{"compound": "BaLiAs", "space_group": "P-6m2", "system": "Fe_{Li}", "method": "DD-RSH-CAM", "charge-state transition level (+1/0) referenced to the VBM [eV]": 1.25, "charge-state transition level (+1/0) under the CBM [eV]": 0.09}
{"compound": "Cu4SiP8", "space_group": "I41/a", "system": "interstitial H", "method": "DD-RSH-CAM", "charge-state transition level (+1/-1) referenced to the VBM [eV]": 1.09, "charge-state transition level (+1/-1) under the CBM [eV]": 0.69}
{"compound": "TiS₂ (titanium(IV) sulfide)", "space_group": "R-3m", "system": "Sᵢ", "method": "DD-RSH-CAM", "charge-state transition level (+2/0) referenced to the VBM [eV]": 0.42, "charge-state transition level (+2/0) under the CBM [eV]": 0.32}
{"compound": "amorphous Si2N2O", "system": "C on N's site, mean over sites", "method": "HSE06", "remark": "this method failed its lab check in oxides; a learned potential made the glass; often metastable", "charge-state transition level (+2/+1) referenced to the VBM [eV]": -0.25, "charge-state transition level (+2/+1) under the CBM [eV]": 4.93}
{"compound": "Zn₃(AsO₄)₂ (zinc orthoarsenate)", "space_group": "P2₁/c", "system": "Oᵢ", "method": "r²SCAN with HSE06 band edges", "charge-state transition level (+2/+1) referenced to the VBM [eV]": 1.60, "charge-state transition level (+2/+1) under the CBM [eV]": 2.78, "charge-state transition level (+1/0) referenced to the VBM [eV]": 1.65, "charge-state transition level (+1/0) under the CBM [eV]": 2.73, "charge-state transition level (0/-2) referenced to the VBM [eV]": 2.80, "charge-state transition level (0/-2) under the CBM [eV]": 1.58}
{"compound": "2H-WTe2", "space_group": "P63/mmc", "system": "F on Te's site", "method": "DD-RSH-CAM", "charge-state transition level (+1/0) referenced to the VBM [eV]": 0.45, "charge-state transition level (+1/0) under the CBM [eV]": 0.75, "charge-state transition level (0/-1) referenced to the VBM [eV]": 1.19, "charge-state transition level (0/-1) under the CBM [eV]": 0.01}
{"compound": "CdGa4As4Se", "space_group": "R3m", "system": "interstitial H", "method": "HSE06", "charge-state transition level (+1/-1) referenced to the VBM [eV]": 0.94, "charge-state transition level (+1/-1) under the CBM [eV]": 0.17}
{"compound": "epsilon-silver vanadium oxide", "system": "C_{O}, lattice site 4i, frac. coords [0.32, 0, 0.36]", "method": "r²SCAN with HSE06 band edges", "remark": "further charges may be stable", "charge-state transition level (+4/+3) referenced to the VBM [eV]": 1.26, "charge-state transition level (+4/+3) under the CBM [eV]": 0.64}
{"compound": "GaAl4Sb5", "space_group": "Imm2", "system": "Mn on Ga's site", "method": "r²SCAN+rVV10 with HSE06 band edges", "remark": "further charges may be stable", "charge-state transition level (0/-1) referenced to the VBM [eV]": 0.22, "charge-state transition level (0/-1) under the CBM [eV]": 1.38}
{"compound": "Lu₃Ga₅O₁₂ (LuGG)", "space_group": "Ia-3d", "system": "Mn_{Ga}, 24d: 0.38, 0, 0.25", "method": "r²SCAN with HSE06 band edges", "charge-state transition level (+4/+3) referenced to the VBM [eV]": 0.06, "charge-state transition level (+4/+3) under the CBM [eV]": 5.14, "charge-state transition level (+3/+2) referenced to the VBM [eV]": 0.41}
{"compound": "As2O5", "space_group": "P41212", "system": "W on As's site, site 4a at 0.1 0.1 0", "method": "r²SCAN with HSE06 band edges", "remark": "further charges may be stable", "charge-state transition level (+1/0) referenced to the VBM [eV]": 2.85, "charge-state transition level (+1/0) under the CBM [eV]": 0.83}
{"compound": "Tl₃BSe₃", "space_group": "P2₁/m", "system": "Seᵢ", "method": "HSE06", "charge-state transition level (0/-2) referenced to the VBM [eV]": 0.95, "charge-state transition level (0/-2) under the CBM [eV]": 0.29}
{"compound": "V₂O₅ (vanadia)", "space_group": "Pnma", "system": "F_{O}, multiplicity 4, Wyckoff letter c, fractional position 0.29, 0.25, 0.88", "method": "DD-RSH-CAM", "charge-state transition level (+1/0) referenced to the VBM [eV]": 2.55, "charge-state transition level (+1/0) under the CBM [eV]": 2.37}
{"compound": "Mo₃InLiO₈", "space_group": "P3m1", "system": "lithium-site vanadium", "method": "DD-RSH-CAM", "remark": "further charges may be stable", "charge-state transition level (+3/+2) referenced to the VBM [eV]": 0.22, "charge-state transition level (+3/+2) under the CBM [eV]": 2.92, "charge-state transition level (+2/+1) under the CBM [eV]": 1.35, "charge-state transition level (+1/0) under the CBM [eV]": 0.58}
{"compound": "Bi₂Se₃ (bismuth triselenide)", "space_group": "C2/m", "system": "Se_{Bi}, lattice site 4i, frac. coords [0.23, 0, 0.7]", "method": "DD-RSH-CAM", "remark": "further charges may be stable", "charge-state transition level (+1/-1) referenced to the VBM [eV]": 0.74, "charge-state transition level (+1/-1) under the CBM [eV]": 0.06}
{"compound": "Ta2PdS6", "space_group": "C2/m", "system": "interstitial Ta", "method": "HSE06", "charge-state transition level (+3/+2) referenced to the VBM [eV]": 0.15, "charge-state transition level (+3/+2) under the CBM [eV]": 0.16}
{"compound": "Cu₂GeS₃ (copper germanium sulphide)", "space_group": "Imm2", "system": "Ge_{S}, Wyckoff site 2b, x = 0, y = 0.5, z = 0.26", "method": "HSE06", "remark": "further charges may be stable", "charge-state transition level (0/-1) referenced to the VBM [eV]": 0.59, "charge-state transition level (0/-1) under the CBM [eV]": 0.06}
{"compound": "RhSbSe", "space_group": "P2₁3", "system": "V_{Sb}", "method": "HSE06", "charge-state transition level (+1/0) referenced to the VBM [eV]": 0.50, "charge-state transition level (+1/0) under the CBM [eV]": 0.69}
{"compound": "InSiSe3", "space_group": "C2/m", "system": "interstitial H", "method": "HSE06", "charge-state transition level (+1/-1) referenced to the VBM [eV]": 0.70, "charge-state transition level (+1/-1) under the CBM [eV]": 0.55}
{"compound": "BiTaO₄ (bismuth orthotantalate)", "space_group": "Pnna", "system": "W_{Ta}", "method": "r²SCAN with HSE06 band edges", "remark": "further charges may be stable", "charge-state transition level (+1/0) referenced to the VBM [eV]": 3.69, "charge-state transition level (+1/0) under the CBM [eV]": 0.76, "charge-state transition level (0/-1) referenced to the VBM [eV]": 3.74, "charge-state transition level (0/-1) under the CBM [eV]": 0.71}
{"compound": "HgNa₄P₂", "space_group": "R-3m", "system": "Hᵢ", "method": "DD-RSH-CAM", "remark": "further charges may be stable", "charge-state transition level (+1/-1) referenced to the VBM [eV]": 1.49, "charge-state transition level (+1/-1) under the CBM [eV]": 0.62}
{"compound": "Bi₂S₆O₂₁", "space_group": "P-1", "system": "V_{O}, lattice site 2i, frac. coords [0.23, 0.7, 0.03]", "method": "HSE06", "remark": "further charges may be stable", "charge-state transition level (+2/0) referenced to the VBM [eV]": 1.44}
{"compound": "ullmannite-type IrSbSe", "space_group": "P2₁3", "system": "V_{Se}", "method": "DD-RSH-CAM", "charge-state transition level (+2/+1) referenced to the VBM [eV]": 0.32, "charge-state transition level (+2/+1) under the CBM [eV]": 1.39, "charge-state transition level (+1/0) referenced to the VBM [eV]": 0.41, "charge-state transition level (+1/0) under the CBM [eV]": 1.30}
{"compound": "ordered Ge₀.₂₅Si₀.₇₅", "space_group": "P-4m2", "system": "N_{Ge}", "method": "HSE06", "charge-state transition level (+1/0) referenced to the VBM [eV]": 0.29, "charge-state transition level (+1/0) under the CBM [eV]": 0.63, "charge-state transition level (0/-1) referenced to the VBM [eV]": 0.79, "charge-state transition level (0/-1) under the CBM [eV]": 0.13}